Computed values

## ordered Sc0.6In0.4N (space group #71)
PBE results
remark: doubtful: it includes the strain energy of another functional's geometry
formation enthalpy: -1.03 eV/atom